DFT results

At the r²SCAN level, PtZr2Ge2 [C2/m] shows a minimum Pt–Ge interatomic distance of 2.46 Å and a minimum Zr–Ge interatomic distance of 2.76 Å. According to r²SCAN+rVV10, Bi2SrBa2 [P-3m1] has a minimum Ba–Bi interatomic distance of 3.46 Å and a minimum Sr–Bi interatomic distance of 3.71 Å. According to r²SCAN, URa3O6 [P21/c] has a minimum U–O interatomic distance of 2.08 Å and a minimum Ra–O interatomic distance of 2.68 Å. At the r²SCAN+rVV10 level, C9H10N2O4S [P21] shows a minimum H–N interatomic distance of 1.01 Å, a minimum C–H interatomic distance of 1.08 Å, a minimum C–O interatomic distance of 1.23 Å, a minimum C–C interatomic distance of 1.37 Å and a minimum C–S interatomic distance of 1.71 Å. At the r²SCAN level, IrNiBaSi2 [I-4m2] shows a minimum Ir–Si interatomic distance of 2.33 Å, a minimum Ni–Si interatomic distance of 2.33 Å and a minimum Ba–Si interatomic distance of 3.44 Å. According to r²SCAN+rVV10, NaNd4N2I7 [Pna21] has a minimum Nd–N interatomic distance of 2.30 Å, a minimum Na–I interatomic distance of 3.02 Å and a minimum Nd–I interatomic distance of 3.11 Å. At the r²SCAN level, La6Mg23S [Fm-3m] shows a minimum La–S interatomic distance of 2.94 Å and a minimum Mg–Mg interatomic distance of 2.98 Å. According to r²SCAN+rVV10, Rb4BrCl3 [Cmmm] has a minimum Rb–Cl interatomic distance of 3.26 Å and a minimum Rb–Br interatomic distance of 3.37 Å. According to r²SCAN+rVV10, C10H12I2N2 [P-1] has a minimum H–N interatomic distance of 1.03 Å, a minimum C–H interatomic distance of 1.08 Å, a minimum C–C interatomic distance of 1.37 Å and a minimum H–I interatomic distance of 2.49 Å. At the r²SCAN level, Y3Rh5Si2 [P4/mbm] shows a minimum Rh–Si interatomic distance of 2.39 Å, a minimum Y–Si interatomic distance of 2.87 Å and a minimum Y–Rh interatomic distance of 2.93 Å. According to r²SCAN, Pt2MnMg [Cmmm] has a minimum Mg–Pt interatomic distance of 2.72 Å and a minimum Mn–Pt interatomic distance of 2.72 Å. At the r²SCAN+U+rVV10 level, PuCu3Rb4Cl12 [Fmmm] shows a minimum Cu–Cl interatomic distance of 2.37 Å, a minimum Pu–Cl interatomic distance of 2.57 Å and a minimum Rb–Cl interatomic distance of 3.50 Å.